Crystal	Space group	Functional	Remark	Result
BaPb4Se5	Immm, No. 71	SOGGA	doubtful: it includes the strain energy of another functional's geometry	formation energy -0.79 eV atom⁻¹
theta-Al2Cu	I4/mcm	MN12-SX	-	density of states within about 0.4 eV of the Fermi energy 0.286 states/eV per atom